Computed values

compound; case; theory; remark; initial-state chemical shift of the nitrogen 1s binding energy for one atom 1.2 Å from the centre of the defect, referenced to the perfect lattice [eV]; initial-state chemical shift of the nitrogen 1s binding energy for one atom 2.2 Å from the centre of the defect, referenced to the perfect lattice [eV]; initial-state E_B(defective) − E_B(pristine) for N 1s, averaged over 2 atoms 2.6 Å from the defect center [eV]; initial-state E_B(defective) − E_B(pristine) for N 1s, averaged over 2 atoms 3.2 Å from the defect center [eV]; initial-state chemical shift of the nitrogen 1s binding energy for one atom 3.5 Å from the centre of the defect, referenced to the perfect lattice [eV]; initial-state chemical shift of the nitrogen 1s binding energy for one atom 4.6 Å from the centre of the defect, referenced to the perfect lattice [eV]
wurtzite gallium nitride; (Sc(Ga) + Mg(Ga)) complex, net charge -1 e; r²SCAN; such values missed their lab check; -1.48; -0.85; -1.12; -0.78; -1.12; -0.13